Calculated properties

MS0 run on In4Ga3PAs6 (space group P1), neutral As interstitial, 28-atom cell, from the pure elements (remark: doubtful: it includes the strain energy of another functional's geometry) finished: defect formation enthalpy ΔHf = 2.76 eV
r2SCAN meta-GGA run on ScSi2TaO8 (space group I-4, No. 82), neutral V_Si defect (site 1 of 2), 48-atom cell, from the pure elements finished: defect formation enthalpy ΔHf = 14.09 eV
HSE06 hybrid DFT run on Ta2NbV2N5 (space group P3m1, No. 156), neutral vanadium-on-tantalum antisite defect (site 1 of 2), 40-atom cell, from the pure elements (remark: doubtful: it includes the strain energy of another functional's geometry) finished: defect formation enthalpy ΔHf = 0.11 eV
rev-vdW-DF2 run on MgLaPt (space group P31m, No. 157), neutral C_i defect, 27-atom cell, from the pure elements (remark: doubtful: it includes the strain energy of another functional's geometry) finished: defect formation enthalpy ΔHf = 1.57 eV
DFT (PBEsol) run on FeBiO4 (space group I41md), neutral Bi-on-Fe antisite, 36-atom cell, from the pure elements finished: defect formation enthalpy ΔHf = 1.18 eV
r2SCAN+rVV10 run on palladium dichloride, neutral Pd_Cl defect in a sheet, 36-atom cell, Pd-rich (remark: doubtful: it includes the strain energy of another functional's geometry) finished: defect formation enthalpy ΔHf = 2.65 eV
r2SCAN meta-GGA run on V6MnIn (space group Pm-3), neutral In vacancy, 32-atom cell, from the pure elements finished: defect formation enthalpy ΔHf = 2.95 eV
PBEsol+D3(BJ) run on KGeO6I (space group P312, No. 149), neutral V_O defect, 27-atom cell, from the pure elements (remark: doubtful: it includes the strain energy of another functional's geometry) finished: defect formation enthalpy ΔHf = 1.70 eV
r2SCAN meta-GGA run on YCo2Si2 (space group I4/mmm), neutral Co-on-Si antisite, 25-atom cell, from the pure elements finished: defect formation enthalpy ΔHf = 2.75 eV
PET-OMat-S (machine-learned potential) run on HfMnPd6 (space group P4/mmm, No. 123), neutral Pd_Mn defect, 32-atom cell, from the pure elements finished: defect formation enthalpy ΔHf = 0.95 eV
PET-OMat-S (machine-learned potential) run on MgZr3Pt2PdIn2 (space group Cm, No. 8), neutral Zr_i defect, 27-atom cell, from the pure elements (remark: doubtful) finished: defect formation enthalpy ΔHf = 3.24 eV
optPBE-vdW run on Cd2Zn5S7 (space group R3m, No. 160), neutral H_i defect, 42-atom cell, from the pure elements (remark: doubtful: it includes the strain energy of another functional's geometry) finished: defect formation enthalpy ΔHf = 2.30 eV